{"compound": "NaSmSe₂", "space_group": "R3̄m", "system": "V_Na", "method": "r2SCAN+rVV10 with HSE06 band edges", "remark": "further charges may be stable; 4f levels left out", "transition level above valence band (0/-1) [eV]": 0.06, "transition level below conduction band (0/-1) [eV]": 2.48}
{"compound": "Cu₂InAlS₄", "space_group": "I4̄2m", "system": "Cu_In", "method": "HSE06", "transition level above valence band (-1/-2) [eV]": 1.16, "transition level below conduction band (-1/-2) [eV]": 0.60}
{"compound": "BaLaAuTeSe₂", "space_group": "Cmcm", "system": "N_Te", "method": "HSE06", "transition level above valence band (0/-1) [eV]": 0.03, "transition level below conduction band (0/-1) [eV]": 1.74}
{"compound": "BaAl₄O₇", "space_group": "Pmn2₁", "system": "Co_Al, site 4b at 0.25 0.18 0.47", "method": "HSE06", "transition level above valence band (+1/0) [eV]": 0.73, "transition level below conduction band (+1/0) [eV]": 5.33, "transition level above valence band (0/-1) [eV]": 2.94, "transition level below conduction band (0/-1) [eV]": 3.12}
{"compound": "CdBeS2", "space_group": "Pna21", "system": "Be vacancy", "method": "r2SCAN with HSE06 band edges", "remark": "further charges may be stable", "transition level above valence band (+2/0) [eV]": 0.71, "transition level below conduction band (+2/0) [eV]": 2.89, "transition level above valence band (-1/-2) [eV]": 1.52, "transition level below conduction band (-1/-2) [eV]": 2.07}
{"compound": "Y2Mo4O15", "space_group": "P21/c", "system": "C on O's site, site 4e at 0.26 0.64 0.38", "method": "HSE06", "remark": "further charges may be stable", "transition level above valence band (+4/+3) [eV]": 2.13, "transition level below conduction band (+4/+3) [eV]": 2.67, "transition level above valence band (+3/+2) [eV]": 2.40, "transition level below conduction band (+3/+2) [eV]": 2.40, "transition level above valence band (+2/+1) [eV]": 3.00, "transition level below conduction band (+2/+1) [eV]": 1.80}
{"compound": "Ba2ZnN2", "space_group": "I4/mmm", "system": "K on Ba's site", "method": "HSE06", "transition level above valence band (+1/-1) [eV]": 0.12, "transition level below conduction band (+1/-1) [eV]": 1.15}
{"compound": "Al2CS", "space_group": "I-42d", "system": "S on Al's site", "method": "r2SCAN with HSE06 band edges", "transition level above valence band (0/-1) [eV]": 1.92, "transition level below conduction band (0/-1) [eV]": 0.60}
{"compound": "AgHfO(AsO₄)", "space_group": "C2/c", "system": "V_O, site 4e at 0 0.07 0.25", "method": "DD-RSH-CAM", "remark": "further charges may be stable; The perfect crystal gains by a distortion that a defect or a carrier set off in another calculation, so it is probably unstable at 0 K, and these numbers are for the undistorted form", "transition level above valence band (+2/+1) [eV]": 3.94, "transition level below conduction band (+2/+1) [eV]": 1.43, "transition level above valence band (+1/0) [eV]": 4.05, "transition level below conduction band (+1/0) [eV]": 1.33}
{"compound": "HgInAsSe", "space_group": "R3m", "system": "N_Se", "method": "r2SCAN+rVV10 with HSE06 band edges", "transition level above valence band (0/-1) [eV]": 0.02, "transition level below conduction band (0/-1) [eV]": 0.18}
{"compound": "rhombohedral bismuth triiodide", "space_group": "R3̄", "system": "Hᵢ", "method": "HSE06", "remark": "further charges may be stable", "transition level above valence band (+1/-1) [eV]": 1.94, "transition level below conduction band (+1/-1) [eV]": 1.14}
{"compound": "beta-germanium disulfide", "system": "V_S, site 4e at 0.33 0.03 0.8", "method": "r2SCAN+rVV10 with HSE06 band edges", "transition level above valence band (+2/0) [eV]": 0.62, "transition level below conduction band (+2/0) [eV]": 2.85, "transition level above valence band (0/-1) [eV]": 2.65, "transition level below conduction band (0/-1) [eV]": 0.82, "transition level above valence band (-1/-2) [eV]": 2.91, "transition level below conduction band (-1/-2) [eV]": 0.56}
{"compound": "CuAu-I ordered InGaAs₂", "space_group": "P4̄m2", "system": "Mg_Ga", "method": "HSE06", "transition level above valence band (0/-1) [eV]": 0.02, "transition level below conduction band (0/-1) [eV]": 0.68}
{"compound": "Zn(NH₃)CO₃", "space_group": "Pna2₁", "system": "F_O, site 4a at 0.22 0.97 0.17", "method": "r2SCAN+rVV10 with HSE06 band edges", "transition level above valence band (+1/-1) [eV]": 3.15, "transition level below conduction band (+1/-1) [eV]": 2.65}
{"compound": "Mg₂SnGeP₄", "space_group": "I4̄", "system": "V_Mg, site 2a at 0 0 0", "method": "DD-RSH-CAM", "transition level above valence band (+4/+3) [eV]": 0.12, "transition level below conduction band (+4/+3) [eV]": 2.29, "transition level above valence band (+3/+2) [eV]": 0.14, "transition level below conduction band (+3/+2) [eV]": 2.27, "transition level above valence band (+2/+1) [eV]": 0.89, "transition level below conduction band (+2/+1) [eV]": 1.53}
{"compound": "cubic yttrium oxide", "space_group": "Ia3̄", "system": "Ca_Y, site 8a at 0 0 0", "method": "HSE06", "remark": "further charges may be stable", "transition level above valence band (+1/0) [eV]": 0.49, "transition level below conduction band (+1/0) [eV]": 5.17, "transition level above valence band (0/-1) [eV]": 0.63, "transition level below conduction band (0/-1) [eV]": 5.03}
{"compound": "carlfriesite (CaTe₃O₈)", "system": "S_O, site 8f at 0.1 0.24 0.12", "method": "r2SCAN with HSE06 band edges", "remark": "further charges may be stable", "transition level above valence band (+4/0) [eV]": 1.39, "transition level below conduction band (+4/0) [eV]": 2.30}
{"compound": "GaAl₃N₄", "space_group": "Cm", "system": "N_Ga", "method": "DD-RSH-CAM", "transition level above valence band (+2/+1) [eV]": 1.62, "transition level below conduction band (+2/+1) [eV]": 4.03, "transition level above valence band (+1/0) [eV]": 2.75, "transition level below conduction band (+1/0) [eV]": 2.90, "transition level above valence band (0/-1) [eV]": 3.03, "transition level below conduction band (0/-1) [eV]": 2.62}
{"compound": "β-LiAsSe₂", "system": "Ge_As", "method": "HSE06", "transition level above valence band (+1/0) [eV]": 0.48, "transition level below conduction band (+1/0) [eV]": 0.80, "transition level above valence band (0/-1) [eV]": 0.65, "transition level below conduction band (0/-1) [eV]": 0.63}
{"compound": "TlNdS₂", "space_group": "R3̄m", "system": "S_Tl", "method": "r2SCAN+rVV10 with HSE06 band edges", "remark": "4f levels left out", "transition level above valence band (0/-1) [eV]": 0.01, "transition level below conduction band (0/-1) [eV]": 2.15}
{"compound": "Zn₂GaPN₄", "space_group": "I4̄", "system": "N_Ga", "method": "r2SCAN with HSE06 band edges", "transition level above valence band (-1/-2) [eV]": 3.57, "transition level below conduction band (-1/-2) [eV]": 0.31}
{"compound": "Be₄Te₃Se", "space_group": "P4̄m2", "system": "Beᵢ", "method": "HSE06", "remark": "further charges may be stable", "transition level above valence band (+2/+1) [eV]": 1.37, "transition level below conduction band (+2/+1) [eV]": 1.26, "transition level above valence band (+1/0) [eV]": 1.82, "transition level below conduction band (+1/0) [eV]": 0.80}
{"compound": "Rb₂ThF₆", "space_group": "P6̄2m", "system": "Pr_Th", "method": "r2SCAN with HSE06 band edges", "remark": "further charges may be stable; 4f levels left out", "transition level above valence band (0/-1) [eV]": 2.71, "transition level below conduction band (0/-1) [eV]": 6.02}
{"compound": "stannite ZnCu2SiTe4", "space_group": "I-42m, No. 121", "system": "terbium atom occupying a copper lattice site", "method": "HSE06", "remark": "further charges may be stable; 4f levels left out", "transition level above valence band (+2/+1) [eV]": 0.53, "transition level below conduction band (+2/+1) [eV]": 0.61, "transition level above valence band (+1/0) [eV]": 0.54, "transition level below conduction band (+1/0) [eV]": 0.60}